First-principles data

Q: What does r²SCAN+rVV10 give for one Cs atom on free-standing monolayer 1H-MoTe2 with one Te vacancy in the upper face (where it lands from below)?
A: The QB(Cs) is 0.84 e, the Hirshfeld-partitioned spin magnetization on Cs is 0.01 μB, the N↑ − N↓ is 1 μB and the shortest cesium–tellurium distance is 3.79 Å.

Task: estimate the r²SCAN+rVV10 result for Cs adatom on free-standing h-BN monolayer with one 90°-rotated bond (Stone-Wales defect) (adatom site after deposition from below) (remark: the atom heals the defect).
Answer: QB(Cs) 0.19 e, Hirshfeld-partitioned spin magnetization on Cs 0.73 μB, N↑ − N↓ 1 μB, shortest cesium–nitrogen distance 3.69 Å and shortest cesium–boron distance 3.71 Å